{"compound": "lanthanum carbide (La₂C)", "space_group": "P4/mmm", "method": "TM", "density of states within about 0.2 eV of the Fermi level [states/eV per atom]": 0.833, "mean Fermi velocity [10⁵ m/s]": 3.617}
{"compound": "VPd2Au", "space_group": "P4/mmm", "system": "+1.5% uniaxial strain along [100]", "method": "DFT (PBEsol)", "density of states within about 0.2 eV of the Fermi level [states/eV per atom]": 0.854, "mean Fermi velocity [10⁵ m/s]": 4.176, "energy relative to the unstrained cell [meV/atom]": 2.493, "uniaxial stress, positive in tension [GPa]": 3.374}
{"compound": "titanium molybdenum carbide (Ti₂Mo₂C₃)", "space_group": "C2/m", "system": "+1.5% isotropic strain within the (001) plane", "method": "DFT (PBEsol)", "density of states within about 0.2 eV of the Fermi level [states/eV per atom]": 0.387, "energy relative to the unstrained cell [meV/atom]": 7.723, "mean in-plane stress, positive in tension [GPa]": 7.144}
{"compound": "Zr4CuZn", "space_group": "P4/mmm", "system": "on the lattice of Ti4CuZn", "method": "r2SCAN meta-GGA", "density of states within about 0.2 eV of the Fermi level [states/eV per atom]": 0.755}
{"compound": "BAl3N2As2", "space_group": "P3m1", "method": "HSE06 hybrid DFT", "density of states within about 0.2 eV of the Fermi level [states/eV per atom]": 0.095}
{"compound": "ZrGaZn2", "space_group": "I4/mmm", "method": "LDA+SOC", "density of states within about 0.2 eV of the Fermi level [states/eV per atom]": 0.541, "mean Fermi velocity [10⁵ m/s]": 5.574}
{"compound": "YAlGa", "space_group": "P-6m2", "method": "HISS", "density of states within about 0.2 eV of the Fermi level [states/eV per atom]": 0.368, "mean Fermi velocity [10⁵ m/s]": 7.446}
{"compound": "MoRh", "space_group": "P4/mmm", "method": "r2SCAN meta-GGA", "density of states within about 0.2 eV of the Fermi level [states/eV per atom]": 0.506, "mean Fermi velocity [10⁵ m/s]": 7.372, "Drude plasma energy (mean over directions) [eV]": 7.484, "Drude plasma energy (in the basal plane) [eV]": 7.667, "Drude plasma energy (along c) [eV]": 7.104, "resistivity times mean free path, ρλ (mean over directions) [10⁻¹⁶ Ω m²]": 7.281}
{"compound": "Zr-Nb compound Zr₅Nb₃", "space_group": "P4/mmm", "method": "DFT (PBEsol)", "density of states within about 0.2 eV of the Fermi level [states/eV per atom]": 1.752, "shear modulus (Hill average) [GPa]": 20.37, "Young's modulus (Hill average) [GPa]": 57.67, "elastic constant C11 [GPa]": 138.7, "elastic constant C12 [GPa]": 100.5, "elastic constant C13 [GPa]": 101.9}
{"compound": "Zr-Au compound ZrAu", "space_group": "P4/mmm", "system": "cell parameters taken from TiAu", "method": "PBEsol+SOC", "density of states within about 0.2 eV of the Fermi level [states/eV per atom]": 0.724, "mean Fermi velocity [10⁵ m/s]": 6.674}
{"compound": "Nb-W compound Nb₃W₅", "space_group": "Im3̄m", "method": "optB86b-vdW", "density of states within about 0.2 eV of the Fermi level [states/eV per atom]": 0.452}
{"compound": "Pt-Ni-Cd compound Pt₃Ni₂Cd", "space_group": "P4/mmm", "method": "DFT (PBEsol)", "density of states within about 0.2 eV of the Fermi level [states/eV per atom]": 1.113, "spin polarisation near the Fermi level [%]": -42.09, "shear modulus (Hill average) [GPa]": 72.98, "Young's modulus (Hill average) [GPa]": 197.0, "elastic constant C11 [GPa]": 324.0, "elastic constant C12 [GPa]": 145.9}
{"compound": "Ba-Cu-Sn compound BaCuSn", "space_group": "P6̄m2", "method": "HSE06 hybrid DFT", "density of states within about 0.2 eV of the Fermi level [states/eV per atom]": 0.509, "mean Fermi velocity [10⁵ m/s]": 5.571, "shear modulus (Hill average) [GPa]": 12.88, "Young's modulus (Hill average) [GPa]": 34.90, "elastic constant C11 [GPa]": 62.99, "elastic constant C12 [GPa]": 50.75}
{"compound": "W-Ga compound WGa₂", "space_group": "Cmcm", "method": "HSE12s", "density of states within about 0.2 eV of the Fermi level [states/eV per atom]": 0.163, "shear modulus (Hill average) [GPa]": 120.0, "Young's modulus (Hill average) [GPa]": 295.4, "Poisson's ratio (Hill average)": 0.231, "longitudinal speed of sound in a polycrystal [km/s]": 5.368, "transverse speed of sound in a polycrystal [km/s]": 3.176}
{"compound": "GeSiC", "space_group": "P3m1", "system": "at 6 GPa", "method": "DFT-LDA", "density of states within about 0.2 eV of the Fermi level [states/eV per atom]": 0.189}
{"compound": "TiMoSi₃C₅", "space_group": "P3m1", "system": "+1% isotropic strain within the (0001) plane", "method": "r2SCAN meta-GGA", "density of states within about 0.2 eV of the Fermi level [states/eV per atom]": 0.300, "energy relative to the unstrained cell [meV/atom]": 3.173, "mean in-plane stress, positive in tension [GPa]": 4.443}